Simulation summary

| compound | space group | lab value | functional | computed electronic band gap [eV] |
|---|---|---|---|---|
| alpha-titanium | P63/mmc | band gap 0 eV (a metal, no gap) | HISS | 0.0 |